We ran r2SCAN on Ta2W3Al6 in Amm2 (remark: doubtful: the cell and its end members may not have kept one structure) and found that its energy of mixing from Ta5Al6 and W5Al6 in the Cmmm structure is -5.238 meV/atom.
When Al6W2Ta3 in No. 65 is calculated with r2SCAN (remark: doubtful: the cell and its end members may not have kept one structure), the energy of mixing from Ta5Al6 and W5Al6 in the Cmmm structure is -6.124 meV/atom.